{"formula": "PdCm2O4", "sg": "Cmce, orthorhombic", "xc": "r2SCAN", "abs(m_s) on Cm (SOC) [μB]": 6.10}
{"formula": "CoRu4Ir intermetallic", "sg": "Amm2, orthorhombic", "xc": "r2SCAN", "modulus of the Co atomic spin moment with SO coupling [μB]": 1.73}
{"formula": "Ca5Pb9MnSi9O33", "sg": "P-6, hexagonal", "xc": "r²SCAN+U", "modulus of the Mn atomic spin moment with SO coupling [μB]": 4.32, "net spin magnetisation including spin-orbit coupling [μB per formula unit]": 5.00}
{"formula": "francium manganese vanadium sulfide (Fr2MnVS4)", "sg": "C2/c, monoclinic", "xc": "r²SCAN+rVV10", "modulus of the Mn atomic spin moment with SO coupling [μB]": 3.86, "modulus of the V atomic spin moment with SO coupling [μB]": 0.47}
{"formula": "cesium nickel hafnium sulfide (CsNiHfS3)", "sg": "Cmcm, orthorhombic", "xc": "r2SCAN", "modulus of the Ni atomic spin moment with SO coupling [μB]": 0.82, "net spin magnetisation including spin-orbit coupling [μB per formula unit]": 1.00}
{"formula": "thallium vanadium iodide (TlVI4)", "sg": "P-1, triclinic", "xc": "r²SCAN+U+rVV10", "modulus of the V atomic spin moment with SO coupling [μB]": 2.15, "net spin magnetisation including spin-orbit coupling [μB per formula unit]": 2.03}
{"formula": "sodium uranium plutonium sulfide (Na3U2PuS6)", "sg": "C2/m, monoclinic", "xc": "r2SCAN", "modulus of the U atomic spin moment with SO coupling [μB]": 2.34, "modulus of the Pu atomic spin moment with SO coupling [μB]": 4.71, "net spin magnetisation including spin-orbit coupling [μB per formula unit]": 10.62}
{"formula": "lutetium neptunium oxide (LuNpO3)", "sg": "Pnma, orthorhombic", "xc": "r²SCAN+U", "modulus of the Np atomic spin moment with SO coupling [μB]": 3.23}